Computed values

Compound & Case & Functional & Remark & s-projected atomic spin population (PAW sphere) [electrons] \\
\hline
low-density a-InGaZnO4 (ρ = 5.53 g/cm³) & H atom (neighbours Ga at 1.66 Å (which has 3 O), Zn at 1.75 Å (3 O); nearest O at 2.65 and 2.68 Å) at an O vacancy holding one H (charge 0; as H on metal; the missing O was bonded to 1 In, 1 Ga and 2 Zn; nearest metals Ga at 1.9 Å, Zn at 2.0 Å, In at 2.2 Å, Zn at 2.7 Å and Ga at 3.5 Å) & LAK on r²SCAN geometries & a learned potential made the glass; it may ionize in a larger cell; this form is never the stable one in HSE06 & 0.008 \\